[r2SCAN] Sr2PtSn6 in Amm2: states at the Fermi level per eV per atom of its element (Sr 4d) = 0.36, states at the Fermi level per eV per atom of its element (Pt 5d) = 0.22, states at the Fermi level per eV per atom of its element (Sn 5s) = 0.031, states at the Fermi level per eV per atom of its element (Sn 5p) = 0.35
[r2SCAN] Ca4AgAu2 in Cm: states at the Fermi level per eV per atom of its element (Ca 3d) = 0.48, states at the Fermi level per eV per atom of its element (Ag 4d) = 0.022, states at the Fermi level per eV per atom of its element (Au 5d) = 0.033
[r2SCAN] SrMgAgAu in R3m: states at the Fermi level per eV per atom of its element (Sr 4d) = 0.57, states at the Fermi level per eV per atom of its element (Ag 4d) = 0.026, states at the Fermi level per eV per atom of its element (Au 5d) = 0.041
[r²SCAN+rVV10] Na4UTe5 in I4/m: states at the Fermi level per eV per atom of its element (U 6d) = 0.028, states at the Fermi level per eV per atom of its element (U 5f) = 0.16, states at the Fermi level per eV per atom of its element (Te 5s) = 0.001, states at the Fermi level per eV per atom of its element (Te 5p) = 0.87